First-principles data

| formula | symmetry | method | remark | excess enthalpy over a mechanical mixture of Amm2 Ge₂Si₅C and Amm2 Ge₂Sn₅C [meV/atom] |
|---|---|---|---|---|
| C1 Ge2 Si3 Sn2 | Amm2 | PET-MAD-S 1.6 (machine-learned potential) | doubtful: the cell and its end members may not have kept one structure | -5.650 |